{"compound": "Pd monovacancy on the Si termination of MnP-type PdSi(011)", "system": "ideal cut, lowest-energy termination", "method": "r2SCAN + transition-state theory with r2SCAN vibrations", "remark": "this method missed its lab check on pure metals' adatoms; its lowest form is Si vacancy plus Si on Pd's site; a lower path may exist; this ideal face wouldn't be stable in equilibrium", "log10 of the defect's own diffusion coefficient in cm²/s at 300 °C (across [100])": -11.0, "log10 of the surface mass-transport diffusivity δD in cm³/s at 100 °C (across [100], stoichiometric crystal)": -26.5, "log10 of the surface mass-transport diffusivity δD in cm³/s at 300 °C (across [100], stoichiometric crystal)": -20.7, "log10 of the surface mass-transport diffusivity δD in cm³/s at 400 °C (across [100], stoichiometric crystal)": -19.1}